DFT results

[PBEsol] In3Bi2 in P-3m1: E_form = 0.05 eV per atom
[DD-r2SCANH] KHI2 in I4/mcm, -1.5% biaxial strain in the (001) plane: calculated min. direct gap = 6.008 eV
[PET-OMAD-S (machine-learned potential)] Cu2Al2SeS3 in C2, -1% uniaxial strain along [010] (remark: without LO-TO splitting): maximum zone-center phonon frequency (no LO-TO splitting) = 428 cm^-1
[OFR2] LaCu2GaGe in I4mm: atomic volume = 17.8 Å3/atom
[LDA] Zn3InGaSe6 in R3m: atomic volume = 23.3 Å3/atom
[HSE06] Zn3SnS4 in P4/mmm: DOS within ~0.2 eV of EF = 0.100 states/eV per atom
[r²SCAN] Sn6SiC in P3m1, -0.75% biaxial strain in the (0001) plane: ε⊥ (normal to the (0001) plane) = 0.377 %
[r²SCAN] MgCaSe2 in R3m (remark: doubtful): lattice thermal conductivity parallel to c (300 K) = 3.998 W/mK